DFT-r2SCAN gives ordered Hg₀.₂₅Cd₀.₅Zn₀.₂₅Te (space group P-4m2) an ion-clamped dielectric constant (r²SCAN) of 8.87.
DFT-HSE06 gives a neutral O vacancy in Mg2NiW2TeO12 (space group P2/c) a total magnetic moment change ΔM upon vacancy formation of 0.00 μ_B.